DFT results

Q: What does HSE06 on r2SCAN geometries give for an O atom (neighbours Ga at 1.83 Å (which has 3 O), Ga at 1.88 Å (4 O), Zn at 2.17 Å (4 O); 3.16 Å from the defect) at an O vacancy holding one H (charge 0; as H on metal; the missing O was bonded to 2 Ga and 2 Zn; nearest metals Ga at 1.8 Å, Ga at 2.0 Å, Zn at 2.1 Å, Zn at 2.7 Å and Zn at 2.8 Å) in amorphous GaZnO_x (Ga/Zn = 2/1) (remark: a learned potential made the glass; this form is never the stable one in HSE06)?
A: The spin-up minus spin-down s-electron count in the atomic PAW sphere is 0.006 electrons and the p-projected spin density integrated over the atomic PAW sphere is 0.031 electrons.

Q: What does r²SCAN give for an In atom (neighbours O at 2.07, 2.08 and 2.15 Å; nearest metal Ga at 2.93 Å; 1.99 Å from the defect) with the most spin in its sphere at an O vacancy with one H 2.5 Å away (charge 0; as H on metal; the missing O was bonded to 1 In, 1 Ga and 1 Zn; the metals nearest to the vacant site are In at 2.0 Å, Zn at 2.2 Å, In at 2.6 Å, Ga at 3.1 Å and Zn at 3.1 Å) in amorphous InGaZnO4 of low density (5.24 g/cm³) (remark: a learned potential made the glass; this form is never the stable one in HSE06)?
A: The spin-up minus spin-down s-electron count in the atomic PAW sphere is 0.133 electrons, the p-projected spin density integrated over the atomic PAW sphere is 0.121 electrons and the l = 2 spin population in the atom's PAW augmentation sphere is -0.002 electrons.

Q: What does LAK on r2SCAN geometries give for an O atom (neighbours Ga at 1.87 Å (which has 4 O), Zn at 1.95 Å (4 O), In at 2.11 Å (3 O); 3.5 Å from the defect) at an O vacancy holding one H (charge 0; as H on metal; the missing O was bonded to 1 In, 1 Ga and 2 Zn; nearest metals In at 1.6 Å, Zn at 2.3 Å, Zn at 2.4 Å, Ga at 2.4 Å and Ga at 3.5 Å) in amorphous 1:1:2 indium-gallium-zinc oxide (remark: a learned potential made the glass; this form is never the stable one in HSE06)?
A: The spin-up minus spin-down s-electron count in the atomic PAW sphere is 0.008 electrons and the p-projected spin density integrated over the atomic PAW sphere is 0.071 electrons.

Task: estimate the HSE06 on r2SCAN geometries result for an H atom (neighbours Zn at 1.64 Å (which has 2 O), Zn at 2.25 Å (4 O); nearest O at 2.83 and 2.85 Å) at an O vacancy holding one H (charge 0; as H on metal; the missing O was bonded to 4 Zn; nearest metals Zn at 1.9 Å, Zn at 2.0 Å, Zn at 2.1 Å, Zn at 2.4 Å and Zn at 3.6 Å) in amorphous GaZnO_x (Ga/Zn = 1/5) (remark: a learned potential made the glass; this form is never the stable one in HSE06).
Answer: spin-up minus spin-down s-electron count in the atomic PAW sphere 0.019 electrons

Q: What does r²SCAN give for an O atom (neighbours Ga at 1.85 Å (which has 3 O), Ga at 1.92 Å (4 O), Zn at 2.48 Å (5 O), In at 2.49 Å (6 O); 2.53 Å from the defect) at an O vacancy with one H 3.4 Å away (charge 0; as H on metal; the missing O was bonded to 2 In and 2 Ga; the metals nearest to the vacant site are Ga at 1.9 Å, In at 2.0 Å, Zn at 2.2 Å, Ga at 2.9 Å and Zn at 3.7 Å) in amorphous 3:2:1 indium-gallium-zinc oxide (remark: a learned potential made the glass; this form is never the stable one in HSE06)?
A: The spin-up minus spin-down s-electron count in the atomic PAW sphere is 0.005 electrons and the p-projected spin density integrated over the atomic PAW sphere is 0.058 electrons.

Q: What does r²SCAN give for a Zn atom (neighbours O at 1.90, 1.95 and 2.04 Å; nearest metal Ga at 2.68 Å; 2.38 Å from the defect) at an O vacancy (charge +1; the missing O was bonded to 2 Ga and 1 Zn; nearest metals Ga at 1.6 Å, Ga at 2.0 Å, Zn at 2.4 Å, Zn at 3.1 Å and Zn at 3.2 Å) in amorphous GaZnO_x (Ga/Zn = 1/1) (remark: a learned potential made the glass; this form is never the stable one in HSE06)?
A: The spin-up minus spin-down s-electron count in the atomic PAW sphere is 0.031 electrons, the p-projected spin density integrated over the atomic PAW sphere is 0.052 electrons and the l = 2 spin population in the atom's PAW augmentation sphere is 0.022 electrons.

Q: What does HSE06 on r2SCAN geometries give for an In atom (neighbours O at 2.08, 2.19, 2.22, 2.23, 2.25 and 2.61 Å; nearest metal Ga at 3.09 Å; 3.42 Å from the defect) at an O vacancy with one H 2.7 Å away (charge 0; as H on metal; the missing O was bonded to 2 In and 2 Ga; the metals nearest to the vacant site are In at 1.9 Å, Ga at 2.1 Å, In at 2.2 Å, Ga at 2.5 Å and Ga at 3.6 Å) in amorphous In-Ga oxide (In:Ga = 2:1) (remark: a learned potential made the glass; this form is never the stable one in HSE06)?
A: The spin-up minus spin-down s-electron count in the atomic PAW sphere is 0.002 electrons, the p-projected spin density integrated over the atomic PAW sphere is 0.001 electrons and the l = 2 spin population in the atom's PAW augmentation sphere is 0.000 electrons.

Q: What does HSE06 on r2SCAN geometries give for a Ga atom (neighbours O at 1.82, 1.87, 1.97 and 1.98 Å; nearest metal Ga at 2.67 Å; 3.84 Å from the defect) at an O vacancy (charge +1; the missing O was bonded to 3 Ga; nearest metals Ga at 1.9 Å, Ga at 2.2 Å, Ga at 3.1 Å, Ga at 3.1 Å and Ga at 3.2 Å) in Ga2O3 with an amorphous structure (remark: a learned potential made the glass; this form is never the stable one in HSE06)?
A: The spin-up minus spin-down s-electron count in the atomic PAW sphere is 0.040 electrons, the p-projected spin density integrated over the atomic PAW sphere is 0.045 electrons and the l = 2 spin population in the atom's PAW augmentation sphere is 0.014 electrons.

Q: What does r²SCAN give for an In atom (neighbours O at 2.08, 2.11, 2.15, 2.17 and 2.20 Å; nearest metal Zn at 3.12 Å; 2.37 Å from the defect) at an O vacancy with one H 3.1 Å away (charge 0; as H on metal; the missing O was bonded to 1 In, 1 Ga and 2 Zn; the metals nearest to the vacant site are Zn at 1.9 Å, In at 2.2 Å, In at 2.4 Å, Ga at 2.7 Å and Ga at 3.4 Å) in amorphous In-Ga-Zn oxide (In:Ga:Zn = 4:2:3) (remark: a learned potential made the glass; it may ionize in a larger cell; this form is never the stable one in HSE06)?
A: The spin-up minus spin-down s-electron count in the atomic PAW sphere is 0.006 electrons, the p-projected spin density integrated over the atomic PAW sphere is 0.001 electrons and the l = 2 spin population in the atom's PAW augmentation sphere is 0.001 electrons.

Q: What does r²SCAN give for an O atom (neighbours Ga at 1.81 Å (which has 4 O), Zn at 1.90 Å (4 O), Zn at 1.93 Å (4 O); 3.19 Å from the defect) at an O vacancy holding one H (charge 0; as H on metal; the missing O was bonded to 2 Ga and 1 Zn; nearest metals Ga at 1.7 Å, Ga at 2.0 Å, Zn at 2.1 Å, Zn at 2.5 Å and Zn at 3.4 Å) in amorphous Ga-Zn oxide (Ga:Zn = 1:2) (remark: a learned potential made the glass; this form is never the stable one in HSE06)?
A: The spin-up minus spin-down s-electron count in the atomic PAW sphere is 0.008 electrons and the p-projected spin density integrated over the atomic PAW sphere is 0.046 electrons.

Q: What does HSE06 on r2SCAN geometries give for a Ga atom (neighbours O at 1.85, 1.88 and 1.90 Å; nearest metal Ga at 3.07 Å; 5.88 Å from the defect) with the most spin in its sphere at an O vacancy (charge +1; the missing O was bonded to 4 Ga; nearest metals Ga at 1.8 Å, Ga at 2.0 Å, Ga at 2.2 Å, Ga at 2.4 Å and Ga at 3.0 Å) in amorphous GaZnO_x (Ga/Zn = 5/1) (remark: a learned potential made the glass; this form is never the stable one in HSE06)?
A: The spin-up minus spin-down s-electron count in the atomic PAW sphere is 0.168 electrons, the p-projected spin density integrated over the atomic PAW sphere is 0.119 electrons and the l = 2 spin population in the atom's PAW augmentation sphere is 0.003 electrons.

Task: estimate the LAK on r2SCAN geometries result for a Ga atom (neighbours O at 1.86, 1.88, 1.90, 1.97 and 2.00 Å; nearest metal Ga at 2.85 Å; 5.46 Å from the defect) at an O vacancy (charge +1; the missing O was bonded to 1 In and 2 Ga; nearest metals In at 2.1 Å, Ga at 2.2 Å, Ga at 2.4 Å, Ga at 2.8 Å and Ga at 2.8 Å) in amorphous In-Ga oxide (In:Ga = 1:5) (remark: a learned potential made the glass; this form is never the stable one in HSE06).
Answer: spin-up minus spin-down s-electron count in the atomic PAW sphere 0.002 electrons, p-projected spin density integrated over the atomic PAW sphere 0.002 electrons and l = 2 spin population in the atom's PAW augmentation sphere 0.001 electrons